Sc2GaAl3N6 (C2/m) was studied in GGA-PBE, where its average distance from the Ga site to its 6 nearest neighbors equals 2.112 Å.

Cu2GaAlO4 (C2/m) was studied in GGA-PBE, where its average distance from the Ga site to its 6 nearest neighbors equals 2.008 Å.

Within GGA-PBEsol, monoclinic GaInN6Sc4 (C2/m, no. 12) is found to have an average distance from the Ga site to its 6 nearest neighbors of 2.197 Å.

Within GGA-PBEsol, β-AlGaO3 is found to have an average distance from the Ga site to its 6 nearest neighbors of 2.001 Å.

monoclinic GaGeSb3SnTe8 (Pm, no. 6) was studied in r²SCAN, where its average distance from the Ga site to its 6 nearest neighbors equals 2.937 Å.

Within r²SCAN, Ga3As2Sb (P2/m) is found to have an average distance from the Ga site to its 6 nearest neighbors of 2.740 Å.

Within GGA-PBEsol, monoclinic GaIn2N5Sc2 (Cm, no. 8) is found to have an average distance from the Ga site to its 6 nearest neighbors of 2.190 Å.